A neutral missing Ba atom in NiLaCa₂Ba (space group P4/mmm) (30-site supercell, all Δμ = 0 relative to the elemental phases) was studied in PET-OMat-S (machine-learned potential), where its formation energy equals 0.70 eV.
Within r2SCAN+SOC, the (100) facet of W₂B₃ (space group Imm2) (t_film = 4.5 Å) is found to have a density of states within about 0.2 eV of the Fermi level of 0.388 states/eV per atom.
Within PBEsol, substitutional Pt on the Ni site in a sheet of NiSn₂F₆ (1/4 substitution) is found to have an ionization potential of 6.05 eV.
A neutral missing Sb atom (site 5 of 8) in AlGaIn₂Sb₄ (space group Pm) (32-site supercell, all Δμ = 0 relative to the elemental phases) was studied in PBEsol, where its formation energy equals 1.90 eV.
The (311) facet of 3C-Ag (t_film = 15.9 Å) was studied in r2SCAN+SOC, where its density of states within about 0.2 eV of the Fermi level equals 0.271 states/eV per atom.
Ag₂BaGe₂ (space group Fmmm) was studied in PBEsol, where its elastic Debye temperature equals 259.0 K.
CuNaF₃ (space group Pnma) was studied in r2SCAN+D4, where its magnetic moment equals 0.20 μB/atom.
Within r²SCAN, a neutral missing Rh atom (site 1 of 4) in Pt₃Rh₈ (space group C2/m) (periodic cell with 33 atoms) is found to have a density of states within about 0.4 eV of the Fermi level of 1.409 states/eV per atom.
Within LDA, a two-dimensional crystal of HfS₂Br₂ (space group C2/m) (number of layers: 1) is found to have an ionization potential of 6.25 eV.
Within r2SCAN+rVV10, Ru substituting for Sc in wolframite-type ScTaO4 (space group P2/c) (1 in 4) is found to have a substitution energy of 8.12 eV.
Within PET-OMat-S (machine-learned potential), CrW₄Ta₃ (space group P4/mmm) is found to have a lowest optical phonon at the zone centre (negative if imaginary) of 52.06 cm⁻¹.
Substitutional vanadium on the Ta site (14-fold site) in Al₆MnTa₆ (space group R3̄m) (1/24 substitution) was studied in r²SCAN (remark: not the ground state), where its density of states within about 0.4 eV of the Fermi level equals 0.543 states/eV per atom, its spin polarisation near the Fermi level equals -21.25 %, its net spin moment of the cell equals 11.7 μB and its largest spin moment on one atom equals 3.082 μB.
Within HSE06, Sn₂Pb₃SeTe₄ (space group Imm2) is found to have a volume of 32.8 Å³/atom.
Al₂Ga₃InN₆ (space group P31m) was studied in PBEsol, where its hole mass (harmonic mean over directions) equals 0.492 m_e, its shear modulus (Hill average) equals 99.67 GPa, its Young's modulus (Hill average) equals 253.0 GPa, its elastic constant C11 equals 328.6 GPa and its elastic constant C12 equals 125.5 GPa.
Within PBEsol, the (100) facet of SnZnPdIr (space group I4̄m2) (t_film = 12.4 Å) is found to have a work function of 4.65 eV.
Within PBEsol, Cd4TeSe2S (space group Pm) is found to have a volume of 28.7 Å³/atom.